Task: estimate the PET-OMat-S (machine-learned potential) result for Y3Pd3CdPb2 (Amm2).
Answer: G_H 31.33 GPa, VRH Young's modulus 82.53 GPa, Poisson's ratio (Hill) 0.317, longitudinal acoustic velocity (polycrystalline average) 3.596 km s⁻¹, aggregate shear-wave velocity V_S 1.861 km s⁻¹ and Debye temperature from elastic constants 219.1 K

Q: What does MACE-MPA-0 (machine-learned potential) give for Mo2Ba2NO5 (P4/mmm)?
A: The G_H is 56.26 GPa, the VRH Young's modulus is 147.2 GPa, the elastic constant C11 is 180.0 GPa, the elastic constant C12 is 107.4 GPa, the elastic constant C13 is 87.85 GPa and the elastic constant C33 is 226.1 GPa.

Q: What does PET-MAD-S 1.6+D3(BJ) (machine-learned potential) give for YBaSe2F (P4/mmm)?
A: The G_H is 33.22 GPa, the VRH Young's modulus is 83.89 GPa, the elastic constant C11 is 126.8 GPa, the elastic constant C12 is 29.60 GPa, the elastic constant C13 is 15.05 GPa and the elastic constant C33 is 157.6 GPa.

Q: What does PET-MAD-S 1.6 (machine-learned potential) give for HgSn2MgTe4 (P2/m)?
A: The G_H is 17.24 GPa, the VRH Young's modulus is 45.61 GPa, the Poisson's ratio (Hill) is 0.323, the longitudinal acoustic velocity (polycrystalline average) is 3.130 km s⁻¹, the aggregate shear-wave velocity V_S is 1.600 km s⁻¹ and the Debye temperature from elastic constants is 171.8 K.

Task: estimate the SevenNet-0 (machine-learned potential) result for Cd3GeO4 (P1).
Answer: G_H 17.72 GPa, VRH Young's modulus 47.46 GPa, Poisson's ratio (Hill) 0.339, longitudinal acoustic velocity (polycrystalline average) 3.583 km s⁻¹, aggregate shear-wave velocity V_S 1.767 km s⁻¹ and Debye temperature from elastic constants 228.2 K

Q: What does MACE-MPA-0 (machine-learned potential) give for Sn9Si2C (P3m1)?
A: The G_H is 16.06 GPa, the VRH Young's modulus is 43.15 GPa, the elastic constant C11 is 64.26 GPa, the elastic constant C12 is 36.10 GPa, the elastic constant C13 is 32.56 GPa and the elastic constant C33 is 85.02 GPa.

Q: What does MACE-MPA-0 (machine-learned potential) give for Al6WTi (C2/m)?
A: The G_H is 95.06 GPa, the VRH Young's modulus is 234.8 GPa, the Poisson's ratio (Hill) is 0.235, the longitudinal acoustic velocity (polycrystalline average) is 7.074 km s⁻¹, the aggregate shear-wave velocity V_S is 4.163 km s⁻¹ and the Debye temperature from elastic constants is 558.3 K.

Q: What does PET-MAD-S 1.6 (machine-learned potential) give for Sn2Cd2Sb3P (C2)?
A: The G_H is 20.22 GPa, the VRH Young's modulus is 52.84 GPa, the Poisson's ratio (Hill) is 0.306, the longitudinal acoustic velocity (polycrystalline average) is 3.622 km s⁻¹, the aggregate shear-wave velocity V_S is 1.914 km s⁻¹ and the Debye temperature from elastic constants is 200.1 K.

Q: What does rigid-ion Morse (force field) give for TiCa2O4 (P4122)?
A: The G_H is 38.01 GPa, the VRH Young's modulus is 102.4 GPa, the elastic constant C11 is 203.4 GPa, the elastic constant C12 is 90.29 GPa, the elastic constant C13 is 97.68 GPa and the elastic constant C33 is 103.5 GPa.

Q: What does PET-OMat-S (machine-learned potential) give for Na3CrI6 (P-31c)?
A: The G_H is 4.77 GPa, the VRH Young's modulus is 12.66 GPa, the elastic constant C11 is 19.16 GPa, the elastic constant C12 is 10.36 GPa, the elastic constant C13 is 8.41 GPa and the elastic constant C33 is 18.38 GPa.

Q: What does PET-MAD-S 1.6 (machine-learned potential) give for AgTa2 (Fmmm) (lattice parameters set to Ta2Zn values)?
A: The G_H is 63.67 GPa, the VRH Young's modulus is 172.6 GPa, the Poisson's ratio (Hill) is 0.356, the longitudinal acoustic velocity (polycrystalline average) is 4.268 km s⁻¹, the aggregate shear-wave velocity V_S is 2.019 km s⁻¹ and the Debye temperature from elastic constants is 264.9 K.

Task: estimate the MACE-MPA-0 (machine-learned potential) result for GaKGeO4 (C2).
Answer: G_H 22.83 GPa, VRH Young's modulus 59.09 GPa, maximum zone-centre phonon frequency ω_max of the modelled cell 829.5 cm⁻¹, relative energy vs. the I-4 ordering with 100% heteroatomic pairs 26.18 meV per atom, Poisson's ratio (Hill) 0.294 and longitudinal acoustic velocity (polycrystalline average) 4.795 km s⁻¹